DFT results

r2SCAN+rVV10 shifted to the HSE06 gap run on H6I2N2Sr (space group C2/m) finished: refractive index in the long-wavelength limit = 1.69, optical permittivity ε_opt = 2.87, index of refraction at 589 nm = 1.73, Δn (long-wavelength limit) = 0.088, birefringence at a wavelength of 589 nm = 0.096, Abbe number = 29